DFT results

| crystal | symmetry | system | functional | remark | result |
|---|---|---|---|---|---|
| TaHf3S7Se | P3m1, trigonal | Br_{S} (site 4 of 7), site fraction 1/28 | DFT-r2SCAN | doubtful: the average over energy may be far from the value at the Fermi level itself, and can even change the other way | mean density of states in a window of roughly ±0.4 eV centred on E_F 0.149 states/eV per atom |
| La2Ir4Sn3Ge | P-4m2 | neutral Ge-on-Sn antisite (4-fold site), 30-atom cell | optB88-vdW | - | mean density of states in a window of roughly ±0.4 eV centred on E_F 0.579 states/eV per atom |
| NbSn3S8 | P3m1 | - | DFT (LDA) | - | mean density of states in a window of roughly ±0.4 eV centred on E_F 0.207 states/eV per atom |
| Sn2Si6C7Ge | Cm, monoclinic | B_{C} (site 2 of 7), site fraction 1/14 | DFT-PBEsol | - | mean density of states in a window of roughly ±0.4 eV centred on E_F 0.031 states/eV per atom |
| Cu2NbZr3 | P4/mmm, tetragonal | V_{Cu} (q = 0), 24-site supercell | r2SCAN+SOC | - | mean density of states in a window of roughly ±0.4 eV centred on E_F 1.151 states/eV per atom |
| Ti4Si2CN | P-3m1, trigonal | V_{Ti} (q = 0) (next to 3 N), 32-site supercell | DFT-PBEsol | - | mean density of states in a window of roughly ±0.4 eV centred on E_F 0.387 states/eV per atom |
| CuCo4 | P-6m2, hexagonal | Ag_{Cu}, Ag doping level: 25% | AM05 | - | mean density of states in a window of roughly ±0.4 eV centred on E_F 0.952 states/eV per atom; spin polarisation near the Fermi level -52.52 %; net μ_spin per cell 24.98 μB; maximum spin magnetic moment on a single atom 1.596 μB |
| IrNi2Ge | P4/mmm | Ru substituting for Ir, 1 in 8 | DFT-HSE06 | - | mean density of states in a window of roughly ±0.4 eV centred on E_F 0.479 states/eV per atom |
| B2 W0.5Mo0.5 | - | Nb_{W}, Nb doping level: 25% | AM05 | - | mean density of states in a window of roughly ±0.4 eV centred on E_F 0.505 states/eV per atom |
| Ir3Sr2O8 | C2/m, monoclinic | S_{O} (site 3 of 3), site fraction 1/16 | DFT-PBEsol | - | mean density of states in a window of roughly ±0.4 eV centred on E_F 0.489 states/eV per atom; spin polarisation near the Fermi level -0.80 %; net μ_spin per cell 0.490 μB; maximum spin magnetic moment on a single atom 0.105 μB |
| Pt14MoV | P4/mmm, tetragonal | - | MGGAC | - | mean density of states in a window of roughly ±0.4 eV centred on E_F 0.955 states/eV per atom; spin polarisation near the Fermi level 13.77 %; maximum spin magnetic moment on a single atom 1.608 μB |
| ordered Ge2.5Si4.5C | Pmm2, orthorhombic | Ga_{Ge} (next to 1 C), site fraction 1/20 | HSE12s | - | mean density of states in a window of roughly ±0.4 eV centred on E_F 0.060 states/eV per atom |
| CdCu4Yb | F-43m, cubic | - | PBEsol+SOC | doubtful | mean density of states in a window of roughly ±0.4 eV centred on E_F 1.752 states/eV per atom |
| Zn6W | Fm-3m, cubic | Zn_{W} (q = 0), 28-site supercell | SCAN+rVV10 | doubtful | mean density of states in a window of roughly ±0.4 eV centred on E_F 0.371 states/eV per atom |
| Pd3HfTe7Se | P3m1, trigonal | Ni_{Pd} (site 3 of 3), site fraction 1/9 | BEEF-vdW | - | mean density of states in a window of roughly ±0.4 eV centred on E_F 0.455 states/eV per atom |
| In2Ag | Fm-3m, cubic | V_{In} (q = 0), 24-site supercell | DFT-PBEsol | - | mean density of states in a window of roughly ±0.4 eV centred on E_F 0.366 states/eV per atom |
| NbTaV2O8 | Immm, orthorhombic | - | r2SCAN+D3(BJ) | doubtful: the run may have ended in a false, metastable or unconverged electronic or spin state | mean density of states in a window of roughly ±0.4 eV centred on E_F 0.364 states/eV per atom; spin polarisation near the Fermi level 94.75 % |
| SrPt4ZnSb | P-1 | neutral Pt vacancy (site 3 of 4), 42-atom cell | DFT-HSE06 | - | mean density of states in a window of roughly ±0.4 eV centred on E_F 0.278 states/eV per atom |
| MoNb14Ta | P4/mmm, tetragonal | V_{Nb} (q = 0) (site 2 of 5), 32-site supercell | HSE12 | - | mean density of states in a window of roughly ±0.4 eV centred on E_F 0.952 states/eV per atom |
| Nb14RuPt | Cmmm | - | DFT-r2SCAN | - | mean density of states in a window of roughly ±0.4 eV centred on E_F 0.910 states/eV per atom |
| T′-La2CuO4 | I4/mmm | Br substituting for O (6-fold site), 1 in 20 | DFT-PBEsol | - | mean density of states in a window of roughly ±0.4 eV centred on E_F 0.105 states/eV per atom |
| Ni2IrHf5 | Fmmm, orthorhombic | - | DFT-r2SCAN | - | mean density of states in a window of roughly ±0.4 eV centred on E_F 0.924 states/eV per atom |
| Ca2RuPt3Si4 | P-4m2 | - | HISS | - | mean density of states in a window of roughly ±0.4 eV centred on E_F 0.275 states/eV per atom |
| VZnScO4 | Imma, orthorhombic | Sc_{V} (q = 0), 28-site supercell | DFT-r2SCAN | doubtful: the cells may be in different spin or electronic states, so their differences needn't come from the stated change | mean density of states in a window of roughly ±0.4 eV centred on E_F 0.087 states/eV per atom |
| Ga2Ag2Mg2Ba | R-3m, rhombohedral | - | DFT-r2SCAN | - | mean density of states in a window of roughly ±0.4 eV centred on E_F 0.508 states/eV per atom |
| Ga3In3N4As2 | Cm, monoclinic | V_{In} (q = 0) (next to 3 N), 36-site supercell | TASK | - | mean density of states in a window of roughly ±0.4 eV centred on E_F 0.068 states/eV per atom |
| Sn6Ge14As | P1 | far pair | DFT-r2SCAN | - | mean density of states in a window of roughly ±0.4 eV centred on E_F 0.198 states/eV per atom |
| CrTi2CN2 | I4mm, tetragonal | - | DFT-r2SCAN | not the ground state | mean density of states in a window of roughly ±0.4 eV centred on E_F 0.240 states/eV per atom; spin polarisation near the Fermi level -26.26 %; maximum spin magnetic moment on a single atom 2.389 μB |
| LiFePb2O6 | R3 | - | DFT-HSE06 | - | mean density of states in a window of roughly ±0.4 eV centred on E_F 0.093 states/eV per atom; spin polarisation near the Fermi level -93.30 %; maximum spin magnetic moment on a single atom 0.988 μB |
| Ni2InBiO6 | R3, rhombohedral | Pb_{Bi}, site fraction 1/4 | SCAN+rVV10 | - | mean density of states in a window of roughly ±0.4 eV centred on E_F 0.249 states/eV per atom; spin polarisation near the Fermi level 65.28 %; net μ_spin per cell 9 μB; maximum spin magnetic moment on a single atom 1.416 μB |
| Ni2YLa2B2N3 | I4/mmm, tetragonal | C_{N} (next to 1 B), site fraction 1/15 | DFT-PBEsol | - | mean density of states in a window of roughly ±0.4 eV centred on E_F 0.368 states/eV per atom |
| Ga6Al2N7P | P3m1 | neutral Ga vacancy (site 4 of 6), 48-atom cell | HISS | - | mean density of states in a window of roughly ±0.4 eV centred on E_F 0.110 states/eV per atom |